First-principles data

When an In atom (bonded to 6 O; to 5 O without the defect; 3.51 Å from the defect) at an O vacancy (charge +2; the missing O was bonded to 2 In, 1 Ga and 1 Zn; nearest metals In at 2.0 Å, Zn at 2.1 Å, Ga at 2.3 Å, In at 2.8 Å and In at 2.8 Å) in amorphous InGaZnO4 (cooled at 3 K/ps) is calculated with r²SCAN (remark: such values missed their lab check, which had only other elements; a learned potential made the glass; includes a lasting rearrangement of the glass), the C_Q (e²qQ/h) of ¹¹⁵In is 228 MHz and the EFG asymmetry parameter η is 0.24.